First-principles data

- Ca₄LaPd₅ (space group P4/mmm): r2SCAN meta-GGA imaginary part of the interband dielectric function at 3 eV 6.3, imaginary part of the interband dielectric function at 5 eV 4.8
- Hf₄Ru₃Rh (space group Pmmm): r2SCAN meta-GGA imaginary part of the interband dielectric function at 3 eV 15, imaginary part of the interband dielectric function at 5 eV 14
- Hf₂TiAlC (space group P4/mmm): r2SCAN meta-GGA imaginary part of the interband dielectric function at 0.5 eV 30, imaginary part of the interband dielectric function at 0.75 eV 26, imaginary part of the interband dielectric function at 1 eV 18, imaginary part of the interband dielectric function at 1.25 eV 15, imaginary part of the interband dielectric function at 1.5 eV 13, imaginary part of the interband dielectric function at 2 eV 15
- BaCaNiZn (space group R3m): r2SCAN+rVV10 imaginary part of the interband dielectric function at 0.5 eV 83, imaginary part of the interband dielectric function at 0.75 eV 50, imaginary part of the interband dielectric function at 1 eV 23, imaginary part of the interband dielectric function at 1.25 eV 22, imaginary part of the interband dielectric function at 1.5 eV 20, imaginary part of the interband dielectric function at 2 eV 11
- Ca₂Au₁₅Sn₂ (space group R3̄m): r2SCAN meta-GGA imaginary part of the interband dielectric function at 0.5 eV 102, imaginary part of the interband dielectric function at 0.75 eV 49, imaginary part of the interband dielectric function at 1 eV 41, imaginary part of the interband dielectric function at 1.25 eV 33, imaginary part of the interband dielectric function at 1.5 eV 22, imaginary part of the interband dielectric function at 2 eV 13
- BaPd2Si (space group Pnma): r2SCAN meta-GGA imaginary part of the interband dielectric function at 3 eV 10, imaginary part of the interband dielectric function at 5 eV 4.9
- YZrZn (space group Cmcm): r2SCAN meta-GGA imaginary part of the interband dielectric function at 0.5 eV 49, imaginary part of the interband dielectric function at 0.75 eV 37, imaginary part of the interband dielectric function at 1 eV 33, imaginary part of the interband dielectric function at 1.25 eV 29, imaginary part of the interband dielectric function at 1.5 eV 23, imaginary part of the interband dielectric function at 2 eV 19
- Ni₂PdSb (space group Pmmn): r2SCAN meta-GGA imaginary part of the interband dielectric function at 0.5 eV 39, imaginary part of the interband dielectric function at 0.75 eV 24, imaginary part of the interband dielectric function at 1 eV 20, imaginary part of the interband dielectric function at 1.25 eV 17, imaginary part of the interband dielectric function at 1.5 eV 15, imaginary part of the interband dielectric function at 2 eV 15
- Hf₂SnB (space group P6₃/mmc): r2SCAN meta-GGA imaginary part of the interband dielectric function at 3 eV 15, imaginary part of the interband dielectric function at 5 eV 11
- LaY₂Si₆ (space group P6/mmm): r2SCAN meta-GGA imaginary part of the interband dielectric function at 0.5 eV 59, imaginary part of the interband dielectric function at 0.75 eV 40, imaginary part of the interband dielectric function at 1 eV 44, imaginary part of the interband dielectric function at 1.25 eV 45, imaginary part of the interband dielectric function at 1.5 eV 36, imaginary part of the interband dielectric function at 2 eV 18
- Sr₂Zn₆Sn₃ (space group P6̄2m): r2SCAN meta-GGA imaginary part of the interband dielectric function at 0.5 eV 9.5, imaginary part of the interband dielectric function at 0.75 eV 12, imaginary part of the interband dielectric function at 1 eV 20, imaginary part of the interband dielectric function at 1.25 eV 20, imaginary part of the interband dielectric function at 1.5 eV 25, imaginary part of the interband dielectric function at 2 eV 23
- La6RuIr (space group R-3): r2SCAN meta-GGA imaginary part of the interband dielectric function at 3 eV 11, imaginary part of the interband dielectric function at 5 eV 5.1
- LaRh₂Al₉ (space group I4₁/amd): r2SCAN meta-GGA imaginary part of the interband dielectric function at 0.5 eV 97, imaginary part of the interband dielectric function at 0.75 eV 58, imaginary part of the interband dielectric function at 1 eV 47, imaginary part of the interband dielectric function at 1.25 eV 33, imaginary part of the interband dielectric function at 1.5 eV 28, imaginary part of the interband dielectric function at 2 eV 26
- NiPd₃Si₄ (space group P2₁/m): r2SCAN meta-GGA imaginary part of the interband dielectric function at 3 eV 14, imaginary part of the interband dielectric function at 5 eV 9.8
- PtInSb (space group F-43m): r2SCAN meta-GGA imaginary part of the interband dielectric function at 0.5 eV 33, imaginary part of the interband dielectric function at 0.75 eV 39, imaginary part of the interband dielectric function at 1 eV 25, imaginary part of the interband dielectric function at 1.25 eV 19, imaginary part of the interband dielectric function at 1.5 eV 16, imaginary part of the interband dielectric function at 2 eV 15
- Hf4C2Sb (space group Cmcm): r2SCAN meta-GGA imaginary part of the interband dielectric function at 0.5 eV 33, imaginary part of the interband dielectric function at 0.75 eV 31, imaginary part of the interband dielectric function at 1 eV 34, imaginary part of the interband dielectric function at 1.25 eV 26, imaginary part of the interband dielectric function at 1.5 eV 21, imaginary part of the interband dielectric function at 2 eV 15